Calculated properties

formula  case  functional  remark  E_B^F(Ta 4f, solid) − E_B^V(Ta 4f, TaF5 gas) [eV]  Ta 4f binding energy shift relative to the average peak position in the electrode interior [eV]
TaN(001)–amorphous HfO2–TaN(001) junction  Ta atom (bonded to 1 O at 2.13 Å, 5 N at 2.22 to 2.30 Å and 1 Ta at 2.80 Å; in the electrode's outer plane) in a stack  LAK ΔSCF on r2SCAN geometries  atoms' shifts narrowly missed their lab check; one small model of the interface  -11.79  -0.13